Crystal & Space group & Case & Theory & Remark & ²⁹Si a$_{iso}$ [MHz] & Axial component b of the ²⁹Si hyperfine tensor (A∥ = a + 2b) [MHz] \\
\hline
diamond cubic Si & Fd-3m & Zn on Si's site next to Zn on Si's site, charge 0, spin 1, about D3d symmetry, nucleus: Si with 4 Si at 2.36 Å, 4.42 Å from the atom with the most spin, mean of 6 alike & PBEsol on HSE06 geometries & the ground state is unsure; probably depends on the cell's size; the isotropic part lacks core polarization & 0.46 & -0.26 \\